Calculated properties

formula; case; functional; remark; result
atomic N on the Ru(10-15) stepped surface; 4.9 N/nm² adlayer (5 per cell), weakest-bound atom in its most stable position, in the presence of the other adatoms; rev-vdW-DF2; -; "maximum displacement of a substrate atom due to all N atoms in the supercell 0.15 Å; host deformation energy E_def (per cell, all N atoms combined) 0.91 eV"
transition state for diffusion of B into the N-terminated ε-TaN(10-11) surface; 1.2 B atoms per nm², between the lowest-energy site up to 2.15 Å below the surface and the lowest-energy site 2.15–4.3 Å below it; rev-vdW-DF2; the saddle leads to a state with a displaced host atom; "largest atomic displacement in the host lattice 1.11 Å; energy cost of distorting the host lattice 3.02 eV"
transition state for diffusion of B into the Si-terminated MnP-type RhSi(011) surface; b < a < c convention, B at 1.3 atoms/nm², between its ground-state site within 2.15 Å and that between 2.15 and 4.3 Å deep; rev-vdW-DF2; -; "largest atomic displacement in the host lattice 1.21 Å; energy cost of distorting the host lattice 2.28 eV"
H adsorbed on Si/Ti-terminated Ti5Si3(0001); 10.4 H/nm² adlayer (5 per cell), weakest-bound atom in its most stable position, in the presence of the other adatoms; rev-vdW-DF2; -; "maximum displacement of a substrate atom due to all H atoms in the supercell 0.23 Å; host deformation energy E_def (per cell, all H atoms combined) 0.36 eV"